Calculated properties

Compound, System, Method, Remark, BDE(0 K) [eV]
gas-phase dissociation Et2S2 → CH3CH2SSCH2CH2 + H, parent molecule: diethyl disulfide, B2GP-PLYP-D3(BJ)//ωB97X-D3(BJ), not checked against measurements, 4.17
vapor-phase elimination of atomic Br from SiCl2BrI to give SiCl2I, -, ωB97M-V//ωB97X-D3(BJ), not checked against measurements, 3.78
vapor-phase elimination of atomic F from CoF2(NH2) to give CoF(NH2), -, PBE0-D3(BJ)//ωB97X-D3(BJ), not checked against measurements, 3.42
gas-phase dissociation BMe2(OiPr) → BMe2 + OiPr, -, PBE0-D3(BJ)//ωB97X-D3(BJ), not checked against measurements, 5.66
the gas-phase dissociation ZnEt2(NMe3) → ZnEt(NMe3) + C2H5, -, ωB97M-V//ωB97X-D3(BJ), not checked against measurements, 2.92
vapor-phase elimination of atomic Cl from ZrCl3(OSiH3) to give ZrCl2(OSiH3), -, B2GP-PLYP-D3(BJ)//ωB97X-D3(BJ), not checked against measurements, 5.03
loss of one As atom from As(SH) to give SH in the gas phase, -, CCSD(T)//ωB97X-D3(BJ), not checked against measurements, 2.34
vapor-phase elimination of atomic Cl from CH2ClI to give CH2I, -, r2SCAN-D4//ωB97X-D3(BJ), not checked against measurements, 3.20